First-principles data

Within LDA, a (10-10) slab of AsBi<sub>2</sub>Te [R-3m] (5.2 Å film) (remark: doubtful) is found to have an electronic DOS in a window of about ±0.2 eV centered on the Fermi energy of 0.291 states/eV per atom.
A Sr<sub>La</sub> center (next to 6 La, 2 Mg and 6 Zn) in ordered Mg<sub>0.25</sub>Zn<sub>0.75</sub>La [Pmmm] (1 in 16) was studied in vdW-DF3-opt1, where its electronic DOS in a window of about ±0.4 eV centered on the Fermi energy equals 0.974 states/eV per atom.
A (100)-oriented slab of BiIn<sub>2</sub>Sr (about 10 Å thick (on the ordered crystal's own axes), with Tl for the outermost In) was studied in PBEsol, where its vacuum work function equals 3.1 eV.
Within HSE06, KAuBr3 [C2/m] is found to have a calculated minimum direct band gap of 1.283 eV.
A V<sub>Y</sub><sup>×</sup> center in BaCu<sub>2</sub>Ge<sub>2</sub>Y [P-3m1] (24-atom cell, from the pure elements) was studied in MACE-MPA-0 (machine-learned potential), where its energy of formation equals 3.5 eV.
Within vdW-DF2, a (110) slab of CrMnTiV [P4mm] (8.2 Å film) (remark: doubtful: the cells may be in different spin or electronic states, so their differences needn't come from the stated change) is found to have an electronic DOS in a window of about ±0.2 eV centered on the Fermi energy of 1.351 states/eV per atom.
A Hg<sub>Al</sub> center (3-fold site) in Al<sub>5</sub>LaRh [P4/mmm] (1 in 20) was studied in r2SCAN+SOC, where its electronic DOS in a window of about ±0.4 eV centered on the Fermi energy equals 0.282 states/eV per atom.
A (001) slab of NbPt<sub>3</sub>Ti<sub>2</sub> [Imma] (5.9 Å film) was studied in r2SCAN, where its mean distance to the closest neighbouring atom equals 2.756 Å, its film thickness (nucleus to nucleus) equals 4.075 Å and its minimum distance between any two atoms equals 2.728 Å.
Within r2SCAN, the (001) surface of YVO3 [Pnma] (10.4 Å film) is found to have a surface energy per unit area of 1.6 J/m².
Within r2SCAN, a (101) slab of PRuSrZn [P4/nmm] (11.1 Å film) is found to have a mean distance to the closest neighbouring atom of 2.568 Å, a film thickness (nucleus to nucleus) of 10.20 Å and a minimum distance between any two atoms of 2.273 Å.
Within r2SCAN0, an Y<sub>Ru</sub><sup>×</sup> center (site 1 of 2) in O<sub>6</sub>RuY<sub>3</sub> [R-3] (40-atom cell) is found to have a calculated energy separation between the highest filled and lowest empty states of 0.000 eV, a total spin moment per cell of 3 μ_B and a largest local magnetic moment (spin contribution) of 1.285 μ_B.
CaHF [Pmc21] was studied in PBEsol, where its formation energy per atom equals -2.2 eV atom⁻¹.
Within PBEsol, Ag<sub>2</sub>Cu<sub>7</sub> [R-3] is found to have a bulk modulus B of 152 GPa.
Within PBEsol, a (001) slab of zinc diarsenide (ZnAs<sub>2</sub>) [P4<sub>3</sub>2<sub>1</sub>2] (14.5 Å film) is found to have a surface energy per unit area of 0.4 J/m².
The (010) surface of Sr2PdAuIn4 [Amm2] (6.8 Å film) was studied in PBEsol, where its vacuum work function equals 3.4 eV.
Within PBEsol, a Ru<sub>Nb</sub> center in monoclinic yttrium niobate (1 in 4) is found to have a substitution energy E<sub>sub</sub> of 7.6 eV.
Within r2SCAN+rVV10, a Pt<sub>Rh</sub> center in PdRh<sub>2</sub>Sb [I4/mmm] (1 in 16) is found to have a substitution energy E<sub>sub</sub> of 0.0 eV.
Within PBEsol, a Ga<sub>Zn</sub><sup>×</sup> center (site 3 of 4) in Ga<sub>3</sub>Zn<sub>7</sub> [P-1] (30-atom cell, Zn-rich) is found to have an energy of formation of 0.0 eV.
Within r2SCAN, a (001) slab of Al<sub>12</sub>Ni [Im-3] (3.7 Å film) is found to have a mean distance to the closest neighbouring atom of 2.634 Å, a film thickness (nucleus to nucleus) of 2.783 Å and a minimum distance between any two atoms of 2.559 Å.
Within PBEsol, Rh substituting for Ni in BaNiO3 [P63mc] (1 in 6) is found to have a total spin moment per cell of 1 μ_B and a largest local magnetic moment (spin contribution) of 0.493 μ_B.
Within vdW-DF3-opt1, a B<sub>i</sub><sup>×</sup> center in AgAuCuMg<sub>3</sub>Y<sub>3</sub> [P3] (27-atom cell, from the pure elements) (remark: doubtful: it includes the strain energy of another functional's geometry) is found to have an energy of formation of 0.8 eV.
Within r2SCAN, the (001) surface of Sn5SSe4 [I4/mmm] (14.8 Å film) is found to have a surface energy per unit area of 0.2 J/m².
Within PBEsol, CrFrK<sub>2</sub>O<sub>4</sub> [I-42m] is found to have a S-wave velocity of the polycrystalline material of 1.566 km/s and a Debye temperature from elastic constants of 194.0 K.
AgBaGe<sub>2</sub>Mg [I-4m2] was studied in HISS, where its electronic DOS in a window of about ±0.4 eV centered on the Fermi energy equals 0.232 states/eV per atom.
Within HSE06, S substituting for N (next to 2 Hf, 2 Nb and 2 Ti) in HfTi2NbN4 [Cmmm] (1 in 16) is found to have an electronic DOS in a window of about ±0.4 eV centered on the Fermi energy of 0.252 states/eV per atom.
Within HISS, F substituting for N (site 2 of 2) in Ta5CN4 [P-6m2] (1 in 16) is found to have an electronic DOS in a window of about ±0.4 eV centered on the Fermi energy of 0.149 states/eV per atom.
The (10-10) surface of Rb2LiCrI6 [P-3m1] (20.5 Å film) was studied in HISS, where its net magnetic moment μ equals 0.3 Bohr magnetons per atom.
Within WC, NbMoO5 [P4/nmm] is found to have an atomic volume of 14 Å³/atom.
A Si<sub>Zn</sub> center in rock salt zinc oxide (1 in 16) was studied in HSE06 (remark: doubtful: the k-mesh, or the interpolation on it, may be too coarse), where its total spin moment per cell equals 0.250 μ_B and its largest local magnetic moment (spin contribution) equals 0.010 μ_B.
Within vdW-DF2, a V<sub>Sr</sub><sup>×</sup> center in Co<sub>2</sub>SrZn<sub>3</sub> [P6/mmm] (36-atom cell, from the pure elements) (remark: doubtful: it includes the strain energy of another functional's geometry) is found to have an energy of formation of 1.4 eV.
Within HSE06, a P<sub>Te</sub> center in β-tellurium trioxide (1 in 8) (remark: doubtful: it includes the strain energy of another functional's geometry) is found to have a substitution energy E<sub>sub</sub> of 0.3 eV.
Within r2SCAN, Ir<sub>2</sub>Ru<sub>3</sub> [P-6m2] is found to have an electronic DOS in a window of about ±0.4 eV centered on the Fermi energy of 0.864 states/eV per atom.